Computed values

r²SCAN gives Ba2 P1 Pd6 Pt1 (No. 12) a resistivity times mean free path along worst axis of 35.6 ×10⁻¹⁶ Ω m². r²SCAN predicts that TaV6Mo2 (C2/m) has a resistivity times mean free path along worst axis of 10.8 ×10⁻¹⁶ Ω m² and a spin polarisation of current of 8 %.